Sr₃Ga₂SnGe (strontium gallium tin germanide) (space group Imm2) by r²SCAN (remark: without LO-TO splitting) => highest zone-center phonon frequency 252 cm-1
CdPbS₂ (cadmium lead sulfide) (space group R3m) by HSE => calculated band gap 1.69 eV
Rh₂ZnGe (rhodium zinc germanide) (space group P4/mmm) by GGA-PBEsol (remark: without LO-TO splitting) => highest zone-center phonon frequency 235 cm-1
V-Au compound VAu₄ (space group I4/mmm), -3% (001) biaxial strain by MACE-MPA-0 (machine-learned potential) => lowest optical phonon at the zone centre (negative if imaginary) 34.22 cm⁻¹